Computed values

Crystal; Symmetry; System; Method; Remark; Result
Ba2GaSnAs; P21/m; holes; r²SCAN with spin–orbit coupling; The undoped crystal's own electrons and holes change the coefficient by 10 μV/K or more up to 10¹⁹ per cm³ at 300 K, up to 10²⁰ at 600 K and up to 10²⁰ at 900 K, and the second set's often at heavier doping and lower temperature too. Those values hang on the gap, and on giving electrons and holes the same relaxation time. r2SCAN usually makes a gap too narrow. HSE06 gives these bands a gap of 0.22 eV; "Seebeck coefficient at 300 K (doping 1e+18 per cm³) 36 μV/K; Seebeck coefficient at 300 K (doping 1e+19 per cm³) 97 μV/K; Seebeck coefficient at 300 K (doping 1e+20 per cm³) 63 μV/K; Seebeck coefficient at 300 K (doping 1e+21 per cm³) 9 μV/K"
MgCd3O4; P-43m; -; r2SCAN; -; "rms displacement along one axis at 298 K (Mg) 0.102 Å; rms displacement along one axis at 298 K (Cd) 0.114 Å; rms displacement along one axis at 298 K (O) 0.109 Å"
NiPtO4; Cmmm, #65; for T = 300 K; r²SCAN+U; -; "median free path (heat carriers) 87 nm; median speed (heat carriers) 3.3 km/s; median lifetime (heat carriers) 25 ps"
AgCuHgGeS4; I-4, #82; for T = 300 K; r2SCAN; -; "median free path (heat carriers) 21 nm; median speed (heat carriers) 1.5 km/s; median lifetime (heat carriers) 16 ps"
Cu3MgFe2O8; R-3m; at 300 K; r²SCAN+U; "metallic, and in good metals electrons carry most of the heat; the lattice part leaves out scattering by electrons, so may be too high"; "lattice thermal conductivity within one 100 nm grain (a) 6.4 W/(m K); lattice thermal conductivity within one 100 nm grain (b) 6.4 W/(m K); lattice thermal conductivity within one 100 nm grain (c) 7.1 W/(m K)"
Ca4SbAsO; I4mm, #107; electrons in the conduction band; r²SCAN with spin–orbit coupling; -; "Seebeck coefficient at 300 K (doping 1e+18 per cm³) -360 μV/K; Seebeck coefficient at 300 K (doping 1e+19 per cm³) -174 μV/K; Seebeck coefficient at 300 K (doping 1e+20 per cm³) -54 μV/K"
Na2O2; P-62m; electrons; r²SCAN with spin–orbit coupling; -; highest power factor over relaxation time (with a coefficient of at least 100 microvolt per K, 900 K) 27 ×10¹⁰ W/(m K² s)
L10-ordered MnGa; -; Mn 2p core level, reference: ferromagnetic MnP, in space group 62; r2SCAN; -; "binding energy from the Fermi level 638.41 eV; binding energy shift -0.29 eV; initial state part of the shift -0.71 eV; screening part of the shift 0.43 eV"
BaLa2TiN4; Cmcm, #63; -; r2SCAN; -; "percent change of axes for 1 percent of volume (a) 0.34; percent change of axes for 1 percent of volume (b) 0.37; percent change of axes for 1 percent of volume (c) 0.29"
Sr3TeS2; P-3m1, #164; -; r²SCAN+rVV10; -; "rms displacement along one axis at 298 K (Sr) 0.097 Å; rms displacement along one axis at 298 K (Te) 0.096 Å; rms displacement along one axis at 298 K (S) 0.097 Å"
WAl5; P6_322, #182; -; r2SCAN; -; calculated band gap with spin-orbit coupling 0.00 eV
MgB9N; R-3m; -; r2SCAN; -; "band edge's slope at 300 K (conduction edge at a fixed lattice) -0.19 meV/K; band edge's zero point shift (conduction edge at a fixed lattice) -94 meV; band edge's shift at 300 K (conduction edge at a fixed lattice) -129 meV"
K2CuVS4; Fddd, #70; for T = 300 K; r²SCAN+rVV10; -; "cubic forces at classical thermal displacements percent of harmonic 20; four phonon percent of heat carrying phonons scattering 18; tunnelling percent of conductivity 14"
PaCl4F; I4/m, #87; -; r²SCAN+rVV10; without LO-TO splitting; highest zone-center phonon frequency 356 cm-1
B19 MoIr; Pmma, #51; -; PBEsol with spin–orbit coupling; -; "plasma energy (a) 6.3 eV; plasma energy (b) 6.8 eV; plasma energy (c) 6.1 eV"
KCuNpS3; Cmcm; -; r2SCAN; -; net magnetic moment 0.50 μB/atom
ordered Sn0.25Ge0.75S; Pm, #6; -; r²SCAN+rVV10 and r²SCAN; -; "largest shear thickness coupling k2 1.8 %; largest clamped film e31f 0.28 C/m²; largest harvesting figure 0.39 GPa"
TlBS2; R-3m, #166; holes; HSE06 with spin–orbit coupling; -; "Seebeck coefficient at 300 K (doping 1e+18 per cm³) 701 μV/K; Seebeck coefficient at 300 K (doping 1e+19 per cm³) 503 μV/K; Seebeck coefficient at 300 K (doping 1e+20 per cm³) 307 μV/K; Seebeck coefficient at 300 K (doping 1e+21 per cm³) 123 μV/K"
orthorhombic Sc2Mo3O12; -; holes; HSE06; The holes are so heavy that they may hop rather than move in bands, which the calculation assumes; "Seebeck coefficient at 900 K (doping 1e+18 per cm³) 843 μV/K; Seebeck coefficient at 900 K (doping 1e+19 per cm³) 644 μV/K; Seebeck coefficient at 900 K (doping 1e+20 per cm³) 446 μV/K; Seebeck coefficient at 900 K (doping 1e+21 per cm³) 251 μV/K"
Cu2HgSnSe2S2; Fmm2, #42; -; r²SCAN with spin–orbit coupling; The undoped crystal's own electrons and holes change the coefficient by 10 μV/K or more up to 10¹⁹ per cm³ at 300 K, up to 10²⁰ at 600 K and up to 10²⁰ at 900 K, and the second set's often at heavier doping and lower temperature too. Those values, of which some even have their sign reversed, hang on the gap, and on giving electrons and holes the same relaxation time. r2SCAN usually makes a gap too narrow. HSE06 gives these bands a gap of 0.54 eV; "undoped Seebeck coefficient (c, 300 K) -106 μV/K; undoped Seebeck coefficient (c, 600 K) -74 μV/K; undoped Seebeck coefficient (c, 900 K) -76 μV/K"
Ba2CaO3; P-3m1; electrons; r²SCAN with spin–orbit coupling; -; "Seebeck coefficient at 900 K (doping 1e+18 per cm³) -665 μV/K; Seebeck coefficient at 900 K (doping 1e+19 per cm³) -467 μV/K; Seebeck coefficient at 900 K (doping 1e+20 per cm³) -272 μV/K; Seebeck coefficient at 900 K (doping 1e+21 per cm³) -102 μV/K"
Ba2Ca(BO3)2; C2/m, #12; for T = 600 K; r2SCAN; -; "cubic forces at classical thermal displacements percent of harmonic 20; four phonon percent of heat carrying phonons scattering 23; tunnelling percent of conductivity 29"
BaCuTeF; P4/nmm, #129; electrons in the conduction band; r²SCAN with spin–orbit coupling; -; "Seebeck coefficient at 900 K (doping 1e+18 per cm³) -524 μV/K; Seebeck coefficient at 900 K (doping 1e+19 per cm³) -332 μV/K; Seebeck coefficient at 900 K (doping 1e+20 per cm³) -149 μV/K"
ordered BiTe0.5S2.5; Cmcm, #63; electrons in the conduction band; HSE06 with spin–orbit coupling; -; "highest power factor over relaxation time (300 K) 17 ×10¹⁰ W/(m K² s); highest power factor over relaxation time (600 K) 32 ×10¹⁰ W/(m K² s); highest power factor over relaxation time (900 K) 48 ×10¹⁰ W/(m K² s)"
KNdTe2; R-3m, #166; -; r²SCAN and r²SCAN+rVV10; -; highest polar longitudinal frequency 168 cm-1
Ca3Te2S; P-3m1; at 600 K; r²SCAN+rVV10; -; "median free path (heat carriers) 15 nm; median speed (heat carriers) 2.1 km/s; median lifetime (heat carriers) 6.9 ps"
BaSrAg2S2F2; P4mm; -; r2SCAN; -; "rms displacement at 298 K (S, c) 0.105 Å; rms displacement at 298 K (S, perpendicular to c) 0.102 Å; rms displacement at 298 K (F, c) 0.111 Å; rms displacement at 298 K (F, perpendicular to c) 0.104 Å"
thiospinel CuIr2S4; -; -; r2SCAN; -; "vibrational free energy (50 K) 43 meV/atom; vibrational free energy (100 K) 40 meV/atom; vibrational free energy (200 K) 26 meV/atom; vibrational free energy (298 K) 2 meV/atom; vibrational free energy (600 K) -111 meV/atom; vibrational free energy (1000 K) -320 meV/atom"
La11Y5O24; C2, #5; -; r2SCAN; -; "largest shear thickness coupling k2 0.1 %; largest clamped film e31f 0.05 C/m²; largest harvesting figure 0.02 GPa"
SrYAl3O7; Cmm2, #35; holes; r²SCAN with spin–orbit coupling; The holes are so heavy that they may hop rather than move in bands, which the calculation assumes; "Seebeck coefficient at 900 K (doping 1e+18 per cm³) 831 μV/K; Seebeck coefficient at 900 K (doping 1e+19 per cm³) 633 μV/K; Seebeck coefficient at 900 K (doping 1e+20 per cm³) 435 μV/K; Seebeck coefficient at 900 K (doping 1e+21 per cm³) 240 μV/K"
SrMnHfN3; P2_1/m, #11; -; r²SCAN+U and HSE06; -; static dielectric constant 31.7
Cu2Te2O5Cl2; P-4, #81; -; r2SCAN; -; "highest phonon frequency 772 cm-1; highest longitudinal phonon frequency at gamma 766 cm-1; mean phonon frequency 292 cm-1; Debye temperature of the mean phonon frequency 561 K; widest phonon gap 78 cm-1; zero point energy 54.3 meV/atom"